DFT results

[DFT-r2SCAN] In3AlP2Sb2 (#38), -1% uniaxial strain along [100]: calculated VBM–CBM gap = 0.38 eV
[DFT-PBEsol] ordered Mg3In0.5Al0.5 (#123): average volume per atom = 21.3 Å³/atom
[rVV10] Ta2Sn2S7Se (#156), +3% shear strain between [11-20] and [1-100]: calculated VBM–CBM gap = 0.00 eV
[DFT-HSE06] Hg2ZnTe3 (#164): calculated VBM–CBM gap = 0.00 eV
[DFT (LDA)] Zr6RuSi2 (P-62m): E_f = -0.62 eV/atom
[r²SCAN+SOC] In3Ag2Co2Sb3 (#156), at 4 GPa: average volume per atom = 20.3 Å³/atom
[r²SCAN-L] Pd2B (P63/mmc): N(E) within ~0.2 eV of EF = 0.505 states/eV per atom
[DFT-HSE06] MgGeS3 (#15) (remark: doubtful: it includes the strain energy of another functional's geometry): E_f = -0.79 eV/atom
[HSE12] BaMoV2O8 (#164): net magnetic moment μ = 0.17 μ_B/atom
[SCAN+rVV10] VTaGe (#139), on the lattice of HfTaGe: N(E) within ~0.2 eV of EF = 0.829 states/eV per atom, spin polarization P close to the Fermi level = 29.30 %, largest single-site spin moment (m_max) = 2.129 Bohr magnetons
[MEAM (force field)] CoNi5 (P2/m), +0.5% biaxial strain in the (100) plane: average volume per atom = 11.0 Å³/atom
[GFN1-xTB (tight binding)] ordered PbS0.25Te0.75 (#166), -1.5% biaxial strain in the (0001) plane: average volume per atom = 27.9 Å³/atom